Calculated properties

Compound	Symmetry	System	Functional	Surface energy γ [J/m²]
LiTiO2	I4_1/amd	(100)-oriented surface, film thickness 6.1 Å	r²SCAN	1.1